Calculated properties

compound	space group	system	functional	remark	result
Si(100)-(2×1), with one H on each dimer atom	-	etch step (*Si)2(*SiH)Si• + NF3(g) → (*Si)2(*SiH)SiF + NF2(g) (the dangling bond taking F from NF3), 1.18 nm² cell	r2SCAN+rVV10	its k-points omit Γ, so the gap may be too wide	lowest unoccupied level of the slab (after the step, with any gaseous product gone, relative to vacuum) -3.78 eV
ZrF$_{4}$ in the amorphous phase	-	ligand transfer F* + AlCl(CH3)2 → Cl* + AlF(CH3)2, which hands Cl to a top Zr atom (originally bonded to 6 F), 1.39 nm² cell	HSE06-D3(BJ)//r2SCAN+rVV10	r2SCAN+rVV10 missed its lab check on barriers; a higher saddle may lie on the way; a lower path may exist; a more strongly bound state lies off this path; one site of one small amorphous model	overall barrier (largest rise from any state to a later one, desorption included) 1.57 eV
a single Mg adatom at a B step (with a triangular microfacet) of Au(111)	-	-	transition-state theory on RPBE with r2SCAN+rVV10's prefactor	the same calculation in r2SCAN+rVV10 missed its lab check on barriers; the prefactor is assumed, and may be tenfold off; only a scale, as the barrier is under 3 kT	rate per path of descending the step by exchange (25 °C) 1e+12 s⁻¹; rate per path of descending the step by exchange (100 °C) 1.2e+12 s⁻¹; rate per path of descending the step by exchange (250 °C) 1.4e+12 s⁻¹; rate per path of descending the step by exchange (400 °C) 1.5e+12 s⁻¹
amorphous InGaO_x (In/Ga = 1/5)	-	O atom (neighbours Ga at 1.85 Å (which has 4 O), Ga at 1.86 Å (4 O), In at 2.18 Å (6 O)), defect-free, quenched sample 6	r2SCAN ΔSCF	not checked against measurements; a learned potential made the glass	core-level O 1s binding-energy shift (relative to its element's mean in the defect-free film) -0.35 eV
reaction Ni(dmap)* → Ni(CH3N(CH3)CH2C(CH3)O)* + H* on Al-terminated Ni2Al3(10-11)	-	dmap: 1-dimethylamino-2-propoxide	RPBE//rev-vdW-DF2	-	activation barrier from the adsorbed reactant 1.59 eV
rutile GeO$_{2}$	P4$_{2}$/mnm	point defect Tc$_{Ge}$, charge -1, spin 1, about D2h symmetry, nucleus: O with 2 Ge at 1.83 to 1.85 Å and 1 Tc at 2.01 Å, 2.01 Å from the atom with the most spin, mean of 4 alike	PBEsol on HSE06 geometries	-	isotropic ¹⁷O hyperfine coupling a 0.58 MHz; axial ¹⁷O hyperfine coupling b (A∥ = a + 2b) -4.97 MHz; quadrupole coupling eQVzz/h of ¹⁷O 6.22 MHz; net spin on the atom (in its Voronoi cell) 0.069 electrons
3C-SiC	F$\bar{4}$3m	point defect Co$_{Si}$, 3C polytype, charge -2, spin 3/2, about Td symmetry, nucleus: C with 4 Si at 1.87 to 1.90 Å, 3.61 Å from the atom with the most spin, mean of 12 alike	HSE06 hybrid DFT	-	isotropic ¹³C hyperfine coupling a -0.21 MHz; axial ¹³C hyperfine coupling b (A∥ = a + 2b) 0.34 MHz; net spin on the atom (in its Voronoi cell) 0.003 electrons; net p spin on the atom (in its PAW sphere) 0.001 electrons
MgO	Fm$\bar{3}$m	Li$_{Mg}$–Li$_{Mg}$ pair, in its lowest form at each charge	DD-r2SCAN	the supercell may bias an open shell's anisotropy; not checked against measurements	slope of the formation energy with tensile biaxial strain in the (001) plane (charge -1, Fermi level at the valence band top, minimum over orientations) -18 meV/%; slope of the formation energy with tensile biaxial strain in the (001) plane (charge -1, Fermi level at the valence band top, maximum over orientations) -15 meV/%; slope of the formation energy with tensile strain under uniaxial stress along [110] (charge -1, Fermi level at the valence band top, minimum over orientations) -38 meV/%; slope of the formation energy with tensile strain under uniaxial stress along [110] (charge -1, Fermi level at the valence band top, maximum over orientations) 21 meV/%
the reaction Ru(C6H6)(chd)* → Ru(cyclo[CH2CHCHCHCHCH])(C6H6)* + H* on Ru(0001) precovered with 7.5 CO per nm²	-	1.59 nm² cell, chd: 1,3-cyclohexadiene	harmonic transition-state theory on rev-vdW-DF2	this method missed its lab check on clean surfaces' barriers; any barrier to entering the layer is left out; may be too fast, as any rise to the separated fragments isn't counted	log10 of the reaction probability per collision from the gas (300 °C, if the layer doesn't block it) 0.0
reaction ScCl3(g) + 7/2 Si2Cl6(g) → ScSi(s) + 6 SiCl4(g)	-	-	r2SCAN+rVV10//rev-vdW-DF2	this method missed its lab check, putting depositions too far uphill	electronic reaction energy -0.16 eV; reaction free energy with each gas at 1 bar (200 °C) -0.68 eV; reaction free energy with each gas at 1 bar (300 °C) -0.77 eV; reaction free energy with each gas at 1 bar (400 °C) -0.84 eV
Ti$_{5}$Si$_{3}$	P6$_{3}$/mcm	point defect Ge$_{i}$	optB86b-vdW on r2SCAN geometries	not checked against measurements; it pushes an atom of Si off its site	solution energy (against bulk Ge) -0.31 eV
amorphous InGaO_x (In/Ga = 2/1)	-	Ga atom (bonded to 4 O; 2.40 Å from the defect) at interstitial H (charge -1; as H on metal; nearest metals In at 1.8 Å, In at 2.0 Å, Ga at 2.4 Å, Ga at 3.3 Å and Ga at 3.6 Å)	r2SCAN meta-GGA	such values missed their lab check; a learned potential made the glass; usually not the lowest form at this charge	quadrupole coupling C_Q of ⁷¹Ga -8.6 MHz; field-gradient asymmetry η 0.84
HfO$_{2}$/SiO$_{2}$ bilayer on (001)-oriented Si$_{0.75}$Ge$_{0.25}$ epitaxially strained to the Si lattice	-	Si atom (bonded to 1 H at 1.48 Å, 2 Si at 2.32 to 2.33 Å and 1 Ge at 2.38 Å; bonded to the added H; 1.6 Å into the Si0.75Ge0.25 from the Si0.75Ge0.25/SiO2 interface at the channel's upper face) at a Si vacancy with added 2 H (charge 0; 2.5 Å into the Si0.75Ge0.25 from the Si0.75Ge0.25/SiO2 interface at the channel's upper face) in a stack	HSE06 hybrid DFT	one small model of the interface; the alloy is an ordered stand-in	intrinsic-atomic-orbital (IAO) charge of Si (ground state) 0.04 e
amorphous InGaO_x (In/Ga = 1/1)	-	In atom (neighbours O at 2.09, 2.12, 2.19 and 2.21 Å; H at 1.86 Å; nearest metal In at 3.33 Å; 1.86 Å from the defect) at an O vacancy holding one H (charge -1; as H on metal; the missing O was bonded to 4 In; nearest metals In at 2.0 Å, In at 2.1 Å, In at 2.3 Å, In at 2.4 Å and In at 3.8 Å)	HSE06 ΔSCF on r2SCAN geometries	not checked against measurements; a learned potential made the glass; it may ionize in a larger cell; metals trap two of the electrons, and in HSE06 such forms are almost never as stable as charge +1; without the cell's charged background, about 0.2 eV higher per unit of positive charge	core-level In 3d binding-energy shift (relative to its element's mean in the defect-free film) -0.07 eV
Pt(cod)(a) → Pt(cyclo[CH$_{2}$CH$_{2}$CHCHCH$_{2}$CHCHCH])(a) + H(a) on the Pt(111) facet	-	cod: 1,5-cyclooctadiene	RPBE//rev-vdW-DF2	-	activation barrier from the adsorbed reactant 1.40 eV
cubic SrTiO3 (Pm-3m) with Y on 6.25% of the Sr sites (1.0×10²¹ cm⁻³)	-	periodic array of neutral dopants, at the undoped r2SCAN lattice, no spin-orbit coupling	r2SCAN meta-GGA	the same calculation in HSE06 missed its lab check; forms that distort the whole host were lower	calculated change in the band gap (undoped host with as many electrons in jellium) 0.088 eV; optical effective mass (undoped host with as many electrons in jellium) 0.740 m_e; unscreened plasma energy (undoped host with as many electrons in jellium) 1.40 eV
HNMe2 adsorbed on hydroxylated monoclinic ZrO2(001), with 7.5 bridging OH per nm²	-	coverage 0.93 per nm², intact	rev-vdW-DF2//r2SCAN+rVV10	not checked against measurements	adsorption energy (negative if bound) -0.97 eV
transition state for diffusion of F into the Si/Ti-terminated C54-TiSi2(131) surface	-	axes a < b < c, the most weakly bound atom of an adsorbed layer of 5.4 F atoms/nm² (4 per cell), with the others left on the surface, between its most stable site on the surface and that up to 2.15 Å deep	rev-vdW-DF2	the saddle leads to a state with a displaced host atom	largest displacement of a host atom (in the cell, from all its F atoms together) 1.31 Å; strain energy of the host lattice (in the cell, from all its F atoms together) 2.12 eV
bare Ag(111)	-	ordered monolayer of the amine C10H6F17N (R-NH2 → RNH2*, R = 1H,1H,2H,2H-perfluorodecyl), 2.78 molecules per nm², 1 per cell	BEEF-vdW on rev-vdW-DF2 geometries	not checked against measurements	reaction energy per molecule (from the uncoated surface and the gas, negative if favourable) -1.07 eV; work function of the uncoated surface 4.65 eV
ordered GeSe$_{0.25}$S$_{0.75}$	P$\bar{1}$	point defect F$_{S}$, an ordered alloy, on the 2i site with 3 Ge neighbours at a mean 2.44 Å	DD-RSH-CAM	this method missed its lab check	transition level above valence band (+1/-1) 0.97 eV; transition level below conduction band (+1/-1) 0.60 eV
W in place of one Ta atom 3.3 Å below the N-terminated ε-TaN(10-11) surface	-	-	rev-vdW-DF2	-	height of W above the clean surface's top atoms -3.32 Å; displacement of W from the lattice site 0.01 Å; distance from W to the nearest N 2.02 Å; distance from W to the nearest Ta 2.81 Å; Bader charge of W 0.83 e; largest displacement of a host atom 0.04 Å
alpha-Al2O3	R-3c	interstitial Co, charge -1, atom: O with 3 Al at 1.84 to 1.90 Å and 1 Co at 1.85 Å, 1.9 Å from the defect	r2SCAN ΔSCF	such values missed their lab check	core-level O 1s binding-energy shift (relative to the perfect crystal) -1.16 eV; initial-state part of the O 1s shift (relative to the perfect crystal) -0.79 eV; final-state (screening) part of the O 1s shift (relative to the perfect crystal) -0.37 eV
amorphous In-Ga-Zn oxide (In:Ga:Zn = 4:1:1)	-	O atom (bonded to 2 In and 2 Ga; 3.60 Å from the defect) at an O vacancy holding two H (charge +2; as one H on metal and a hydroxyl; the missing O was bonded to 3 In and 1 Zn; nearest metals In at 2.1 Å, In at 2.3 Å, Zn at 2.3 Å, In at 2.6 Å and Ga at 3.3 Å)	r2SCAN meta-GGA	not checked against measurements; a learned potential made the glass; without the cell's charged background, about 0.2 eV higher per unit of positive charge; with the core hole its sign may differ	initial-state O 1s binding-energy shift (relative to its element's mean in the defect-free film) -0.07 eV; initial-state O 1s binding-energy shift (relative to the same atom without the defect) 0.09 eV
[PdI(H2O)3]+ in aqueous media	-	square planar, singlet	ωB97M-V/SMD//B3LYP-D4 with no outer waters	-	HOMO energy -9.239 eV; LUMO energy (may be a diffuse state) -1.345 eV; continuum solvation energy -335.0 kJ/mol; dipole moment (about the center of mass) 14.09 D